layered hexagonal (held flat) AlN with Mg on 8.33% of the cation sites and Zr on 8.33% of the cation sites, clamped to the wurtzite phase's (0001) plane at -1% biaxial strain, one quasi-random Al40Mg4Zr4N48 cell | HSE06 on r²SCAN+rVV10 geometries (remark: not checked against measurements) | anion-aligned VBM shift from the wurtzite film: 1.25 eV | CBM relative to the wurtzite film's CBM (anion-aligned): 0.24 eV
layered hexagonal (held flat) Al0.75Sc0.25N with Si on 6.25% of the cation sites and compensating vacancies on 2.08% of the cation sites, clamped to the wurtzite phase's (0001) plane at -3% biaxial strain, one quasi-random Al32Sc12Si3N48 cell | HSE06 on r²SCAN+rVV10 geometries (remark: not checked against measurements) | anion-aligned VBM shift from the wurtzite film: 0.29 eV | CBM relative to the wurtzite film's CBM (anion-aligned): -0.28 eV
GaN:Ca,Si (8.33 and 8.33 cat%, respectively), layered hexagonal structure with the layers fixed flat, film constrained in plane to the (0001) net of the wurtzite phase, equibiaxial strain +2%, alloy modeled by one Ga40Ca4Si4N48 SQS | HSE06 on r²SCAN+rVV10 geometries (remark: not checked against measurements) | anion-aligned VBM shift from the wurtzite film: 0.34 eV | CBM relative to the wurtzite film's CBM (anion-aligned): 0.28 eV
layered hexagonal (held flat) GaN with Zn on 8.33% of the cation sites and Hf on 8.33% of the cation sites, clamped to the wurtzite phase's (0001) plane at +2% biaxial strain, one quasi-random Ga40Zn4Hf4N48 cell | HSE06 on r²SCAN+rVV10 geometries (remark: not checked against measurements) | anion-aligned VBM shift from the wurtzite film: 0.36 eV | CBM relative to the wurtzite film's CBM (anion-aligned): 0.24 eV
layered hexagonal (held flat) AlN with Si on 6.25% of the cation sites and compensating vacancies on 2.08% of the cation sites, clamped to the wurtzite phase's (0001) plane at +1% biaxial strain, one quasi-random Al44Si3N48 cell | HSE06 on r²SCAN+rVV10 geometries (remark: not checked against measurements) | anion-aligned VBM shift from the wurtzite film: 0.14 eV | CBM relative to the wurtzite film's CBM (anion-aligned): 0.79 eV